IrAl in Pm$\bar{3}$m, free-standing (110) nanofilm (thickness 0.64 nm), thickness: 3 atomic layers, adsorbate: Cl (ordered, top side only), coverage: 7.9 atoms/nm² by PBEsol + non-self-consistent spin-orbit coupling on rescaled r2SCAN geometries -> density of states at the Fermi level (per atom of the conductor) 0.485 states/(eV atom)
substitutional Ru on the Ta site in amorphous Ta$_{50}$N$_{32}$O$_{18}$, averaged over the different sites by r2SCAN meta-GGA (remark: not checked against measurements; a learned potential made the glass) -> substitution energy (against bulk Ru and bulk Ta) 1.06 eV
Cu$_2$O(100) with 5.6×10¹⁴ cm⁻² bridging OH (copper native oxide model), HfCl4 adsorbed on a full inhibitor layer of 3-hexyne (bound by hexyne + H* → C6H11*; 2.8 per nm²), less one molecule per cell,, lateral cell area: 1.43 nm² by r2SCAN+rVV10 -> shortest distance from the molecule's Cl to the surface's H 2.32 Å, shortest distance from the molecule's Hf to the surface's O 2.11 Å, height of the precursor's Hf above the undisturbed layer's top heavy atom -2.1 Å, net Bader charge of the adsorbed molecule -0.12 e
amorphous In-Ga-Zn oxide (In:Ga:Zn = 3:1:2), Zn atom (bonded to 5 O; 3.92 Å from the defect) at an O vacancy holding two H (charge 0; as two H on metals; the missing O was bonded to 2 In, 1 Ga and 1 Zn; nearest metals In at 2.1 Å, In at 2.1 Å, Ga at 2.3 Å, Zn at 2.8 Å and Ga at 3.3 Å) by r2SCAN meta-GGA (remark: not checked against measurements; a learned potential made the glass; includes a lasting rearrangement of the glass; with the core hole its sign may differ) -> initial-state Zn 1s binding-energy shift (relative to its element's mean in the defect-free film) -0.07 eV, initial-state Zn 1s binding-energy shift (relative to the same atom without the defect) 0.22 eV
cubic In$_2$O$_3$ (space group Ia-3) in which W replaces 3.12% of the In atoms (9.5×10²⁰ cm⁻³), neutral dopants periodically arranged on sites of symmetry 2 with 6-fold oxygen coordination, undoped lattice constants from r2SCAN, SOC omitted by LAK on r2SCAN geometries (remark: not checked against measurements; another form is close in energy, and other methods may prefer it) -> Fermi level above the conduction band edge (undoped host with as many electrons in jellium) 1.174 eV
bare ($\bar{1}$11) surface of the monoclinic polymorph of HfO$_2$, ordered monolayer of the sulfonic acid C4H10O3S (R-SO3H → RSO3* + H*, R = butyl, H* on a surface anion), molecules packed at 4.58 per nm², 2 to a cell by r2SCAN+rVV10 on rev-vdW-DF2 geometries (remark: this kind of calculation missed its lab check; such changes were mostly too negative) -> change in work function on coating (the step in the vacuum level, with no band bending) -1.06 eV
diamond-cubic Si (Fd-3m) with 3.12% of its atoms replaced by B (1.5×10²¹ cm⁻³), periodic dopants in charge state q = 0, undoped lattice parameters from r2SCAN, w/o SOC by HSE06 on r2SCAN geometries (remark: this method missed its lab check) -> calculated change in the band gap on doping (between the host-like band edges) -0.052 eV
gas-phase dissociation Nb(NtBu)(OH) → Nb(NtBu) + OH by r2SCAN-D4//ωB97X-D3(BJ) (remark: not checked against measurements; a ground state's spin is unsure) -> bond dissociation energy at 0 K 4.74 eV
polar Pca2₁ HfO$_2$ with cation-site Ta and anion-site N fractions of 3.12% and 1.56% respectively, no applied stress, random alloy modelled by one Hf$_{31}$TaO$_{63}$N SQS, single-domain, axis convention: 1 the longest axis, 3 parallel to P on the fluorite-referenced branch by DFT (PBEsol) (remark: not checked against measurements) -> piezoelectric constant e33 -1.29 C/m², piezoelectric constant e31 -1.64 C/m², piezoelectric constant e32 -1.44 C/m², piezoelectric constant e15 -0.26 C/m², piezoelectric constant e24 0.71 C/m²
ruthenium (Ru) in P6$_3$/mmc, one-dimensional strain normal to (10$\bar{1}$0), laterally clamped by r2SCAN meta-GGA (remark: past the first instability in r2SCAN) -> true tensile stress (at 15% tensile strain) 47.6 GPa, true tensile stress (at 18% tensile strain) 49.3 GPa, true tensile stress (at 19.4% tensile strain) 49.4 GPa, true tensile stress (at 21% tensile strain) 49.2 GPa, true tensile stress (at 24% tensile strain) 47.8 GPa
bare, unpassivated amorphous InGaZnO$_4$, surface O atom (bonded to 2 Ga, and to Si of the adsorbate; 0.4 Å below the adsorbate-free surface's top heavy atom) beside reacted SiMe3Cl (split into C3H9Si (on O) and Cl (on Zn)), coverage = 0.86/nm2 by PBEsol ΔSCF on r2SCAN+rVV10 geometries (remark: its lab check passed, but had no case like this; one small patch, and a learned potential made the glass; other products may be lower) -> core-level O 1s binding energy (from the vacuum level of the adsorbate-free surface, calibrated to one measured line) 537.96 eV, core-level O 1s binding-energy shift (relative to the substrate's own line) 1.88 eV
w-ZnO:Ca with Ca at 8.33% of cation sites, (0001) growth plane, -2% biaxial strain, one quasi-random Zn$_{44}$Ca$_4$O$_{48}$ simulation cell, free of domain walls by r2SCAN+rVV10 (remark: this method missed its lab check) -> piezoelectric constant d33,f of a clamped film (along its normal) 5.09 pm/V